Calculated properties

| Compound | Space group | System | Functional | Remark | Result |
|---|---|---|---|---|---|
| GaInO₄Zn | R3m, #160 | Na_Ga center, ordered model, charge -2, no free-carrier scattering, 1e20 defects/cm³ | PBEsol (partly with r2SCAN force constants) + T-matrix and Boltzmann transport | the same calculation in r2SCAN missed its lab check on dopants that give free carriers; the real, disordered material conducts heat much less well | average inverse relaxation time for phonon-defect scattering at 0.5 THz (mass term only) 0.0027 ns⁻¹; average inverse relaxation time for phonon-defect scattering at 1 THz (mass term only) 0.041 ns⁻¹; average inverse relaxation time for phonon-defect scattering at 1.5 THz (mass term only) 0.21 ns⁻¹; average inverse relaxation time for phonon-defect scattering at 2 THz (mass term only) 0.57 ns⁻¹; average inverse relaxation time for phonon-defect scattering at 3 THz (mass term only) 1.2 ns⁻¹; average inverse relaxation time for phonon-defect scattering at 4 THz (mass term only) 4.6 ns⁻¹ |
| free-standing HfO₂ slab (parent phase: polar orthorhombic Pca21, orientation: (001), cation layers: 12) | - | polar axis c, bare, faces named by its polarization as cut | r2SCAN+rVV10 | not checked against measurements; the film left that phase as it relaxed, and what it became depends on the search; the phase may yet survive in DFT; a lower form may have been missed | mean d(M–O_2c) at the P⁻ surface 2.01 Å; avg. O Bader charge (bound to 2 cations, negative polar face) -1.27 e; mean d(M–O_3c) at the P⁻ surface 2.08 Å; avg. O Bader charge (bound to 3 cations, negative polar face) -1.31 e |
| Si(100)-(2×1), with one Cl on each dimer atom | - | SiH3Cl adsorbed, 1.18 nm² cell, gas at 10 Pa | transition-state theory on optB88-vdW//r2SCAN+rVV10 | not checked against measurements | log10 θ_mol,eq (fractional, non-reactive) at 250 °C -8.7 |
| parallel-aligned BN homobilayer undergoing in-plane interlayer translation from Ab Bc to Ab Ca registry | - | under a vertical pressure of 0.5 GPa, sites lettered from the bottom, anions in capitals | rev-vdW-DF2 | not checked against measurements | in-plane lattice parameter a constrained to the monolayer value 2.509 Å; change in electrostatic potential difference across the slab (vacuum above minus vacuum below) -299.4 mV; switchable 2D polarization (half the absolute change in out-of-plane dipole moment per unit area) 1.325 pC/m; monolayer (1L) 2D stiffness C11 290.0 N/m; monolayer (1L) 2D stiffness C12 63.8 N/m |
| (1̄11)-oriented monoclinic ZrO₂ after surface hydroxylation (4.5 × 10¹⁴ OH/cm² in bridging sites) | - | surface O atom (bonded to H and Zr, and to Si of the adsorbate; donating an H bond to Cl; 0.5 Å above the adsorbate-free surface's top heavy atom) beside reacted SiMe3Cl (split into C3H9Si (on O) and Cl (on Zr)), coverage 0.75 per nm² | r2SCAN+rVV10 | other products may be lower | r(O-H) 1.00 Å; r(O-Zr) 2.27 Å; surface–adsorbate O–Si bond length 1.70 Å; r(H···Cl) as hydrogen-bond donor 1.99 Å |
| a-SiO₂ with a low mass density | - | one HF molecule, at one cell's bottleneck, in a ring of 11 Si and 11 O atoms, centred 2.4 Å from the nearest atom of the undisturbed glass, closest contact H to O 1.67 Å, at the transition state | r2SCAN+rVV10 | the glass is a bond-switching model; one of the path's saddles is unconfirmed, so the barrier may be too low | QTAIM charge of the molecule -0.03 e; molecular bond length d 0.948 Å; maximum displacement magnitude among the glass matrix atoms 0.50 Å; glass-network distortion energy ΔE_dist 0.17 eV |
| β-Si₃N₄(0001) (6.0 NH₂/nm², 6.0 NH/nm²) | - | surface N atom (bonded to 2 H and Si, and to Zr of the adsorbate; donating an H bond to N; level with the adsorbate-free surface's top heavy atom) beside intact adsorbed ZrCl4, coverage 0.67 per nm² | r2SCAN ΔSCF on r2SCAN+rVV10 geometries | its lab check passed, but had no case like this | N 1s BE (vs. E_vac of the adsorbate-free surface, one-point calibration to experiment) 402.63 eV; N 1s chemical shift referenced to the substrate's own N 1s line 2.21 eV; initial-state contribution to the N 1s core-level shift relative to the substrate peak 1.70 eV; N 1s XPS shift due to final-state effects, measured from the substrate's own peak 0.51 eV |
| (100)-oriented Si₀.₅Ge₀.₅ with a bare surface (tilted dimers, p(2×2) superstructure) | - | F atom (bonded to C; one of 6 alike) of intact adsorbed hexafluoroacetylacetone (enol), coverage 0.82 per nm² | r2SCAN on r2SCAN+rVV10 geometries | one random arrangement of the alloy | ground-state q_Bader(F) -0.67 e; final-state partial charge on F from Bader analysis, including the charge of the core hole 0.07 e; gain in QTAIM electron population of the adsorbate due to the core hole (exaggerates the charge transfer) 0.18; range (max − min) of F 1s shifts over like atoms in the initial-state approximation 0.33 eV |
| LiNbO₃ | R3c, #161 | LiNbO3-type structure, in compression along [10-10], other stresses relaxed | r2SCAN | past the first instability in r2SCAN | stiffness of the softest long-wavelength acoustic mode at 18% compressive strain -13.9 GPa; stiffness of the softest long-wavelength acoustic mode at 20% compressive strain -40.5 GPa |
| W–O bond cleavage in WO₂(OH)-OWO₂OH (a cluster model of WO₃) by OH⁻ in aqueous solution | - | 3 further explicit waters, etchant at 1 mol/L, hydrolysis | ωB97M-V/C-PCM//B3LYP-D4 | this method missed its lab check; the metal has fewer neighbors than in many solids, so may react far more easily than its film; the metal may hold too few waters; ωB97M-V's barriers on metals are below measured ones; forms with a further bridge, which can be much lower, were left out | effective activation Gibbs energy at 25 °C (maximum rise above the lowest preceding minimum, reactants included) 63.4 kJ mol⁻¹; base-10 logarithm of the per-bond Eyring rate in s⁻¹ at 25 °C and an etchant concentration of 1 mol L⁻¹ 1.7 |
| a layer of atomic F on the Pt(111) surface | - | 10.6 F atoms/nm² | r2SCAN+rVV10 on rescaled rev-vdW-DF2 geometries | the same calculation in rev-vdW-DF2 missed its lab check on pure metals | mean adsorption energy per F atom (F taken from gaseous HF minus ½ H2, negative if exothermic) 0.77 eV |
| tetragonal Mo₂N | - | r2SCAN structure | r2SCAN | the lattice has imaginary phonons at 295 K in one or more functionals | a-axis ρ₀λ figure of merit in the constant-mean-free-path approximation 7.86 ×10⁻¹⁶ Ω m²; ρ₀λ product along c (constant mean free path approximation) 8.86 ×10⁻¹⁶ Ω m²; ρ·λ (constant-MFP model, with ρ taken as 3/Tr σ) 8.17 ×10⁻¹⁶ Ω m² |
| the reaction Al(Me-amd)(CH3)* → Al(CH3)* + Me-amd* on Ru(10-11) | - | Me-amd: N,N'-dimethylacetamidinate | optB88-vdW//rev-vdW-DF2 | the same calculation in rev-vdW-DF2 missed its lab check | ETS − EIS, with the adsorbed reactant as initial state 0.34 eV |
| adlayer of Me-amd on Si-terminated IrSi(011) (axes b < a < c) | - | 1.57 nm² cell, Me-amd: N,N'-dimethylacetamidinate | optB88-vdW//rev-vdW-DF2 | not checked against measurements; a forced packing, past saturation | mean energy of formation per adspecies at a surface density of 4.4 nm⁻², relative to CH₄(g), NH₃(g) and H₂(g) 3.39 eV; mean energy of formation per adspecies at a surface density of 5.1 nm⁻², relative to CH₄(g), NH₃(g) and H₂(g) 3.77 eV |
| amorphous Al2O3 with 7.2 OH per nm² | - | reaction OH* + Hacac → acac* + H2O (Hacac = acetylacetone (enol)), 1.11 nm² cell | HSE06-D3(BJ)//r2SCAN+rVV10 | not checked against measurements; one patch of a glass that a learned potential made; the slab has a lower form | ΔE_rxn (separated reactants → separated products, surface annealed) -0.47 eV |
| the gas-phase dissociative ionization e⁻ + TiH3(SH) → TiH2(SH) + H⁺ + 2 e⁻ | - | - | B2GP-PLYP-D3(BJ)//ωB97X-D3(BJ) | not checked against measurements | thermodynamic threshold energy at 0 K 15.89 eV |
| amorphous WO3 with 4.1 OH per nm² (a model of tungsten's native oxide) | - | reaction OH* + AcOH → OAc* + H2O (AcOH = acetic acid), 1.46 nm² cell, gas at 10 Pa | transition-state theory on r2SCAN+rVV10 | this method missed its lab check on sticking probabilities; from a constrained structure, not a true saddle; one patch of a glass that a learned potential made; with estimated vibrations | common logarithm of the net per-site reaction rate in s⁻¹ at 150 °C, competition from other reactions ignored -1.2; common logarithm of the net per-site reaction rate in s⁻¹ at 250 °C, competition from other reactions ignored -0.8; common logarithm of the net per-site reaction rate in s⁻¹ at 350 °C, competition from other reactions ignored -0.5; common logarithm of the net per-site reaction rate in s⁻¹ at 450 °C, competition from other reactions ignored -0.3 |
| SiH2(NEt2)2 adsorbed on bare Co(0001) | - | coverage 0.68 per nm², intact | r2SCAN+rVV10 | at best metastable, as a reacted form is lower in r2SCAN+rVV10 | deformation energy of the substrate 0.18 eV; adsorbate distortion energy 1.76 eV; ΔE_int of the deformed adsorbate and slab -4.98 eV; dispersion component of the adsorption energy from the nonlocal correlation functional -0.98 eV |
| adsorbate-free Mo(110) | - | Si atom (bonded to 3 H and N, and to 2 Mo of the surface) of intact adsorbed trisilylamine, coverage 0.89 per nm² | RPBE ΔSCF on r2SCAN+rVV10 geometries | its lab check passed, but had no case like this; partly dissociated, with a bond stretched by over 18%; at best metastable, as a reacted form is lower | Fermi-referenced Si 2p3/2 XPS binding energy calibrated to a single measured peak 100.46 eV |
| amorphous multicomponent oxide with In, Ga and Zn cations in a mole ratio of 4:2:3 | - | O atom (bonded to 3 In and 1 Ga; 3.17 Å from the defect) at an O vacancy holding one H (charge -1; as H on metal; the missing O was bonded to 2 In and 1 Ga; nearest metals In at 1.9 Å, In at 2.1 Å, Ga at 2.9 Å, In at 3.1 Å and Ga at 3.2 Å) | r2SCAN | not checked against measurements; a learned potential made the glass; it may ionize in a larger cell; metals trap two of the electrons, and in HSE06 such forms are almost never as stable as charge +1; includes a lasting rearrangement of the glass; without the cell's charged background, about 0.2 eV higher per unit of positive charge; with the core hole its sign may differ | O 1s binding energy shift in the initial-state approximation, relative to the O mean in the pristine film -0.26 eV; initial-state O 1s core-level shift (CLS) from the same atom's binding energy in the pristine structure -0.68 eV |
| Ruddlesden-Popper phase Sr₃Ti₂O₇ | - | (001) film clamped to the lattice of SrRuO3, space group I4/mmm, the ideal Ruddlesden-Popper cell's axes a ≤ b | LDA | the same calculation in r2SCAN+rVV10 missed its lab check; r2SCAN+rVV10 missed a lab check of how strain shifts anatase's soft mode | soft TO mode frequency for E ∥ a 91 cm-1; frequency of the b-polarised soft phonon 91 cm-1; frequency of the c-polarised soft phonon 201 cm-1; a-axis soft-mode contribution normalized to the a-axis ionic dielectric constant 0.25; soft-mode share of the b-axis lattice permittivity 0.25; proportion of the ionic dielectric response along c arising from the soft phonon 0.31 |
| an adlayer of cod on Si-terminated PtSi(011) (axes b < a < c) | - | 1.58 nm² cell, cod: 1,5-cyclooctadiene | optB88-vdW//rev-vdW-DF2 | not checked against measurements; a forced packing, past saturation | average adsorption energy per adsorbate at a coverage of 3.8 nm⁻² (negative if bound) -1.15 eV |
| gaseous HfO(OH)2 | - | name: dihydroxooxohafnium | ωB97M-V//ωB97X-D3(BJ) | not checked against measurements | first vertical ionization energy 10.17 eV; adiabatic ionisation energy 9.09 eV; vertical electron affinity EA_v 1.16 eV; adiabatic electron affinity (EA_a) 1.27 eV; first VDE of the corresponding monoanion 1.44 eV |
| SiBr₃Cl* on the Si-terminated hexagonal MoSi₂(101̄1) surface | - | - | r2SCAN+rVV10//rev-vdW-DF2 | the same calculation in rev-vdW-DF2 missed its lab check | adsorbate binding energy (negative = attractive) -0.54 eV; formation energy with HCl(g), SiH₄(g), HBr(g) and H₂(g) as reference species -3.71 eV |